Ca4RuIr2 (space group C2/m)
functional: DFT-r2SCAN
Im ε_inter at ħω = 0.5 eV: 6.5
Im ε_inter at ħω = 0.75 eV: 4.6
Im ε_inter at ħω = 1 eV: 10
Im ε_inter at ħω = 1.25 eV: 13
Im ε_inter at ħω = 1.5 eV: 13
Im ε_inter at ħω = 2 eV: 16

Pt6Ga2B (space group Fm-3m)
functional: DFT-r2SCAN
Im ε_inter at ħω = 3 eV: 18
Im ε_inter at ħω = 5 eV: 8.4

TaWTe4 (space group Pmn21)
functional: r2SCAN+rVV10
Im ε_inter at ħω = 3 eV: 10
Im ε_inter at ħω = 5 eV: 13

Sr2PdZnAl6 (space group R-3)
functional: DFT-r2SCAN
Im ε_inter at ħω = 0.5 eV: 44
Im ε_inter at ħω = 0.75 eV: 41
Im ε_inter at ħω = 1 eV: 38
Im ε_inter at ħω = 1.25 eV: 39
Im ε_inter at ħω = 1.5 eV: 34
Im ε_inter at ħω = 2 eV: 25